DFT results

SrCaBi2O6 [R3] by AM05 (remark: doubtful: it includes the strain energy of another functional's geometry) → enthalpy of mixing ΔH_mix from the R3 end members CaBiO3 and SrBiO3 -14.31 meV/atom